Simulation summary

When a V$_\text{Y}^{0}$ center (site 2 of 2) in Y$_2$TeSe in R3m (supercell size: 28 atoms) is calculated with DFT-r2SCAN, the mean radial shift ⟨Δr⟩ of the defect's first neighbours (negative if inward) is 0.005 angstrom and the maximum change in position of a host atom is 0.063 angstrom. We ran r2SCAN+D3(BJ) on a S$_\text{Sn}^{0}$ center (site 3 of 3) in Sn$_3$GeSSe$_7$ in P3m1 (supercell size: 48 atoms) and found that its mean radial shift ⟨Δr⟩ of the defect's first neighbours (negative if inward) is -0.087 angstrom and its maximum change in position of a host atom is 0.089 angstrom. When a V$_\text{As}^{0}$ center (site 1 of 2) in Al$_6$P$_3$As$_2$Sb in Cm (supercell size: 36 atoms) is calculated with DFT-r2SCAN, the mean radial shift ⟨Δr⟩ of the defect's first neighbours (negative if inward) is -0.177 angstrom and the maximum change in position of a host atom is 0.773 angstrom. When a Mg$_\text{Zn}^{0}$ center (site 2 of 2) in MgHg$_2$Zn$_2$S$_5$ in R3m (supercell size: 30 atoms) is calculated with DFT-HSE06, the mean radial shift ⟨Δr⟩ of the defect's first neighbours (negative if inward) is 0.074 angstrom and the maximum change in position of a host atom is 0.080 angstrom. We ran DFT-r2SCAN on a V$_\text{O}^{0}$ center (site 1 of 3) in Ba$_2$Zr$_3$O$_8$ in C2/m (supercell size: 26 atoms) and found that its mean radial shift ⟨Δr⟩ of the defect's first neighbours (negative if inward) is 0.045 angstrom and its maximum change in position of a host atom is 0.091 angstrom. We ran DFT-r2SCAN on a V$_\text{Pt}^{0}$ center (next to 7 Ni and 5 Pt) in Pt$_7$Ni$_5$ in P2/m (supercell size: 24 atoms) and found that its mean radial shift ⟨Δr⟩ of the defect's first neighbours (negative if inward) is -0.044 angstrom and its maximum change in position of a host atom is 0.165 angstrom. When a V$_\text{Co}^{0}$ center (site 3 of 4) in TiMoCo$_6$ in Pmm2 (supercell size: 32 atoms) is calculated with DFT-PBEsol, the mean radial shift ⟨Δr⟩ of the defect's first neighbours (negative if inward) is -0.024 angstrom and the maximum change in position of a host atom is 0.127 angstrom. We ran r2SCAN+D3(BJ) on a neutral Sn-on-Pt antisite (next to 6 Se) in SnPt2S2Se4 in Cm (36-atom cell) and found that its mean radial shift ⟨Δr⟩ of the defect's first neighbours (negative if inward) is 0.167 angstrom and its maximum change in position of a host atom is 0.224 angstrom. When a V$_\text{P}^{0}$ center (site 3 of 4) in In$_2$AlP$_2$As in Cm (supercell size: 36 atoms) is calculated with DFT-r2SCAN, the mean radial shift ⟨Δr⟩ of the defect's first neighbours (negative if inward) is -0.118 angstrom and the maximum change in position of a host atom is 0.565 angstrom. When a V$_\text{Se}^{0}$ center (next to 3 Ag, 2 As and 1 Sn) in Ag$_2$SnAsSe$_4$ in P1 (supercell size: 32 atoms) is calculated with DFT-r2SCAN, the mean radial shift ⟨Δr⟩ of the defect's first neighbours (negative if inward) is -0.018 angstrom and the maximum change in position of a host atom is 0.646 angstrom. We ran DFT-r2SCAN on a V$_\text{Sn}^{0}$ center in TiNbSn$_4$ in I4/mcm (supercell size: 24 atoms) and found that its mean radial shift ⟨Δr⟩ of the defect's first neighbours (negative if inward) is -0.002 angstrom and its maximum change in position of a host atom is 0.735 angstrom. We ran DFT-r2SCAN on a V$_\text{S}^{0}$ center (site 3 of 3) in WSn$_3$S$_5$Se$_3$ in Cm (supercell size: 24 atoms) and found that its mean radial shift ⟨Δr⟩ of the defect's first neighbours (negative if inward) is 0.038 angstrom and its maximum change in position of a host atom is 0.216 angstrom. We ran DFT-r2SCAN on a V$_\text{Pt}^{0}$ center (site 1 of 3) in La$_2$ScPt$_4$Al$_3$ in P$\bar{4}$m2 (supercell size: 30 atoms) and found that its mean radial shift ⟨Δr⟩ of the defect's first neighbours (negative if inward) is -0.150 angstrom and its maximum change in position of a host atom is 0.172 angstrom. We ran DFT-r2SCAN on neutral Va_Ir in SrHfIr2Al in I-4m2 (25-atom supercell) and found that its mean radial shift ⟨Δr⟩ of the defect's first neighbours (negative if inward) is 0.090 angstrom and its maximum change in position of a host atom is 0.191 angstrom. When a Sb$_\text{As}^{0}$ center (site 3 of 3) in Ga$_7$P$_3$As$_3$Sb in Cm (supercell size: 42 atoms) is calculated with DFT-r2SCAN, the mean radial shift ⟨Δr⟩ of the defect's first neighbours (negative if inward) is 0.128 angstrom and the maximum change in position of a host atom is 0.129 angstrom. We ran DFT-r2SCAN on a V$_\text{In}^{0}$ center in FeNi$_2$InC in P4/mmm (supercell size: 30 atoms) (remark: not the ground state) and found that its mean radial shift ⟨Δr⟩ of the defect's first neighbours (negative if inward) is 0.007 angstrom and its maximum change in position of a host atom is 0.034 angstrom. We ran DFT-r2SCAN on a Co$_\text{In}^{0}$ center (8-fold site) in CoAuIn$_3$ in P3m1 (supercell size: 30 atoms) (remark: doubtful) and found that its mean radial shift ⟨Δr⟩ of the defect's first neighbours (negative if inward) is -0.110 angstrom and its maximum change in position of a host atom is 0.185 angstrom. We ran DFT-r2SCAN on a V$_\text{Au}^{0}$ center (14-fold site) in CaPd$_2$Au$_{10}$ in P$\bar{1}$ (supercell size: 26 atoms) and found that its mean radial shift ⟨Δr⟩ of the defect's first neighbours (negative if inward) is -0.027 angstrom and its maximum change in position of a host atom is 0.114 angstrom. We ran DFT-r2SCAN on a V$_\text{Ga}^{0}$ center (next to 3 N) in Ga$_3$N$_2$As in P6$_3$mc (supercell size: 48 atoms) and found that its mean radial shift ⟨Δr⟩ of the defect's first neighbours (negative if inward) is -0.005 angstrom and its maximum change in position of a host atom is 2.235 angstrom. When a V$_\text{Pd}^{0}$ center (7-fold site) in Pd$_3$Te$_4$ in C2/m (supercell size: 28 atoms) is calculated with DFT-r2SCAN, the mean radial shift ⟨Δr⟩ of the defect's first neighbours (negative if inward) is -0.026 angstrom and the maximum change in position of a host atom is 0.190 angstrom. When a V$_\text{F}^{0}$ center in NaNiSO$_4$F in C2/c (supercell size: 32 atoms) is calculated with DFT-r2SCAN (remark: not the ground state), the mean radial shift ⟨Δr⟩ of the defect's first neighbours (negative if inward) is -0.113 angstrom and the maximum change in position of a host atom is 0.140 angstrom. We ran DFT-r2SCAN on a V$_\text{Mn}^{0}$ center in Mn$_2$Zr$_2$CGe$_2$ in I4/mmm (supercell size: 35 atoms) and found that its mean radial shift ⟨Δr⟩ of the defect's first neighbours (negative if inward) is -0.031 angstrom and its maximum change in position of a host atom is 0.138 angstrom. We ran DFT-r2SCAN on a V$_\text{Ba}^{0}$ center (12-fold site) in Ba$_3$Sc$_2$Sb$_4$ in C2/m (supercell size: 36 atoms) and found that its mean radial shift ⟨Δr⟩ of the defect's first neighbours (negative if inward) is -0.044 angstrom and its maximum change in position of a host atom is 0.265 angstrom. We ran DFT-PBEsol on a V$_\text{Rh}^{0}$ center in LaMnRhGe$_2$ in I$\bar{4}$m2 (supercell size: 30 atoms) and found that its mean radial shift ⟨Δr⟩ of the defect's first neighbours (negative if inward) is -0.205 angstrom and its maximum change in position of a host atom is 0.207 angstrom.